At the DFT (r2SCAN) level, ZrAu2Al2 [P4/nmm] shows a calculated band gap of 0.00 eV.
According to DFT (r2SCAN), Ti3Rh2Ga3 [P-62m] has an interband ε2 (3 eV) of 18 and an interband ε2 (5 eV) of 12.
At the r²SCAN+rVV10 level, TcC3O3Cl [I-43m] shows a bulk over shear modulus of 1.81, a longitudinal sound speed of 3.02 km/s, a transverse sound speed of 1.70 km/s, a mean sound speed of 1.89 km/s, a Debye temperature of 223 K and a minimum lattice thermal conductivity of 0.56 W/(m K).
At the DFT (r2SCAN) level, LaNi6Zn6 [Immm] shows a colour CIELAB (L*) of 82, a colour CIELAB (a*) of 3, a colour CIELAB (b*) of 7 and a colour CIELAB (C*) of 8.
At the DFT (r2SCAN) level, CsV2TeO8 [P-3] shows an electrons per atom (filled shells, Te 5p) of 1.3, a band centre from the Fermi level (filled shells, Te 5p) of -7.80 eV, an electrons per atom (filled shells, O 2p) of 4.8 and a band centre from the Fermi level (filled shells, O 2p) of -4.42 eV.
According to DFT (r2SCAN), Sc2Pt2GaGe3 [Cm] has a mean interband ε2 from 800 to 2500 nm of 31.
At the r²SCAN+rVV10 level, K2Zn2MnTe4 [C2/m] shows an electrons per atom (filled shells, K 3p) of 6.0, a band centre from the valence band top (filled shells, K 3p) of -14.88 eV, an electrons per atom (filled shells, Zn 3d) of 10, a band centre from the valence band top (filled shells, Zn 3d) of -7.68 eV, an electrons per atom (filled shells, Mn 3d) of 5.4 and a band centre from the valence band top (filled shells, Mn 3d) of -3.69 eV.
According to r²SCAN shifted to the HSE06 gap, BaCaSc2F10 [I4/mmm] has a refractive index at 589 nm (across c) of 1.57 and a refractive index at 589 nm (along c) of 1.59.
At the r²SCAN+rVV10 level, C13H12ClN3O3S [P-1] shows a volume of 10.0 Å³ per atom.
At the r²SCAN+U shifted to the HSE06 gap level, Zn2CrTa2O8 [P-1] shows a calculated onset above band gap of 0.04 eV, an onset of direct absorption at 10 per μm of 3.14 eV, a direct absorption at 589 nm of 0.00 per μm and an efficiency of an ideal solar cell 0.5 μm thick by direct absorption of 9.1 %.
According to DFT (r2SCAN), Ti3CBi [Cmcm] has a colour CIELAB (L*) of 73, a colour CIELAB (a*) of 2, a colour CIELAB (b*) of 2 and a colour CIELAB (C*) of 3.
At the r²SCAN+U level, TlMoF6 [C2/m] shows a hole mass (at 5° from the normal to the bc plane) of 2.4 m_e, a hole mass (at 5° from c) of 3.2 m_e and a hole mass (along b) of 47 m_e.
At the r²SCAN+rVV10 level, Sr3OSe2 [C2/c] shows an electron density of states mass of 0.28 m_e, an effective density of conduction states at 300 K of 3.6e+18 per cm³, a distance to the next conduction band of 0.18 eV, a hole mass of 2.0 m_e, a hole density of states mass of 3.1 m_e and an effective density of valence states at 300 K of 1.4e+20 per cm³.
According to DFT (r2SCAN), ErCoC2 [Amm2] has a states at the Fermi level of 0.35 per eV per atom.
At the DFT (r2SCAN) level, NaLiZn3O4 [Cm] shows an elastic constant (C11) of 165 GPa, an elastic constant (C12) of 55.0 GPa, an elastic constant (C13) of 67.2 GPa, an elastic constant (C22) of 159 GPa, an elastic constant (C23) of 62.6 GPa and an elastic constant (C33) of 159 GPa.
According to r²SCAN shifted to the HSE06 gap, Li2VHO2 [P-3m1] has a refractive index at 589 nm (across c) of 2.67 and a refractive index at 589 nm (along c) of 1.88.